crystal	case	functional	remark	bond distance R(O–O) [Å]	length of the O-Cl bond to the substrate [Å]	z coordinate relative to the highest non-hydrogen atom of the slab without adsorbate [Å]
SiO2(101) (α-cristobalite, 4.9 Cl nm⁻²)	O atom (in O3; bonded to O, and to Cl of the surface) of reacted O3 (turned into ClO3 (with Cl from the slab, on Si)), at a coverage of 0.61/nm²	r2SCAN+rVV10	other products may be lower	1.29	1.82	1.1